| formula | space group | method | result |
|---|---|---|---|
| monoclinic HfNa2S6Y2 | No. 12 | r²SCAN shifted to the HSE06 gap | refractive index in the long-wavelength limit 2.28; optical dielectric constant 5.20; RI at 589 nm 2.41; birefringence in the long-wavelength limit 0.173; optical anisotropy Δn (589 nm) 0.221; Abbe value 12 |
| K2PbCr2O8 | R-3m | r²SCAN shifted to the HSE06 gap | refractive index in the long-wavelength limit 2.08; optical dielectric constant 4.34; RI at 589 nm 2.18; birefringence in the long-wavelength limit 0.055; optical anisotropy Δn (589 nm) 0.089; Abbe value 15 |
| monoclinic C2H4K2N2O5 | No. 14 | r²SCAN+rVV10 shifted to the HSE06 gap | refractive index in the long-wavelength limit 1.62; optical dielectric constant 2.62; RI at 589 nm 1.65; birefringence in the long-wavelength limit 0.137; optical anisotropy Δn (589 nm) 0.173; Abbe value 27 |
| orthorhombic As2Sr2Zn | No. 36 | r²SCAN+rVV10 shifted to the HSE06 gap | refractive index in the long-wavelength limit 2.99; optical dielectric constant 8.95; RI at 589 nm 3.52; birefringence in the long-wavelength limit 0.025; optical anisotropy Δn (589 nm) 0.164; threshold energy for direct absorption of 1 per micrometer 1.40 eV |
| orthorhombic Nd2S5U | No. 62 | r²SCAN shifted to the HSE06 gap | refractive index in the long-wavelength limit 2.69; optical dielectric constant 7.22; RI at 589 nm 2.95; birefringence in the long-wavelength limit 0.147; optical anisotropy Δn (589 nm) 0.121; threshold energy for direct absorption of 1 per micrometer 1.71 eV |
| defect chalcopyrite CdAl2Se4 | I-4 | r²SCAN+rVV10 shifted to the HSE06 gap | refractive index in the long-wavelength limit 2.38; optical dielectric constant 5.66; RI at 589 nm 2.51; birefringence in the long-wavelength limit 0.019; optical anisotropy Δn (589 nm) 0.021; Abbe value 14 |
| trigonal MoO6Sn2 | No. 150 | r²SCAN+U shifted to the HSE06 gap | refractive index in the long-wavelength limit 2.21; optical dielectric constant 4.90; RI at 589 nm 2.31; birefringence in the long-wavelength limit 0.138; optical anisotropy Δn (589 nm) 0.140; threshold energy for direct absorption of 1 per micrometer 1.81 eV |
| monoclinic CoLi2O8S2 | - | r²SCAN+U shifted to the HSE06 gap | refractive index in the long-wavelength limit 1.60; optical dielectric constant 2.56; RI at 589 nm 1.61; birefringence in the long-wavelength limit 0.008; optical anisotropy Δn (589 nm) 0.009; Abbe value 69 |
| monoclinic CsNaO3Th | No. 11 | r²SCAN shifted to the HSE06 gap | refractive index in the long-wavelength limit 1.76; optical dielectric constant 3.09; RI at 589 nm 1.79; birefringence in the long-wavelength limit 0.070; optical anisotropy Δn (589 nm) 0.074; Abbe value 36 |
| Ac2ZnTiO6 | P4mm | r²SCAN shifted to the HSE06 gap | refractive index in the long-wavelength limit 2.13; optical dielectric constant 4.55; RI at 589 nm 2.18; birefringence in the long-wavelength limit 0.064; optical anisotropy Δn (589 nm) 0.070; Abbe value 36 |
| SrRhOsO6 | P312 | r²SCAN shifted to the HSE06 gap | refractive index in the long-wavelength limit 3.10; optical dielectric constant 9.59; RI at 589 nm 3.22; birefringence in the long-wavelength limit 1.084; optical anisotropy Δn (589 nm) 1.532; threshold energy for direct absorption of 1 per micrometer 1.39 eV |
| triclinic Br6CsHRu | No. 2 | r²SCAN+rVV10 shifted to the HSE06 gap | refractive index in the long-wavelength limit 2.29; optical dielectric constant 5.23; RI at 589 nm 2.86; birefringence in the long-wavelength limit 0.395; optical anisotropy Δn (589 nm) 1.323; threshold energy for direct absorption of 1 per micrometer 1.76 eV |